First-principles data

crystal	space group	system	theory	remark	surface energy [J/m²]
La5Tl3	P63/mcm	(0001) surface, another termination	DFT-PBE	-	0.7
Ba2Ca9Sb6	P-31m	(0001) surface	DFT-PBE	-	0.4
cristobalite-like germanium diselenide	I-42d	(110) surface	r2SCAN+rVV10	-	0.6
NaSrPd4	Cmmm	(010) surface	DFT (LDA)	-	0.9
LaPt3	Pm-3m	(221) surface	DFT-r2SCAN	-	1.0
orthorhombic lanthanum gallate	Pnma	(112) surface	DFT-r2SCAN	-	1.2
B2 CaPd	-	(111) surface	r2SCAN+rVV10	-	1.1
CsPd2Sb2	I4/mmm	(001) surface	r2SCAN+rVV10	-	0.4
LaNiSb	P63/mmc	(10-13) surface, no spin	r2SCAN+rVV10	-	1.3
Ba2Pt2H	Pmmn	(001) surface	DFT-r2SCAN	-	0.6
LuZr3	Pm-3m	(100) surface	DFT-PBE	-	1.3
LaRu	Pm-3m	(211) surface	DFT-PBE	perhaps lowered by a distortion	0.6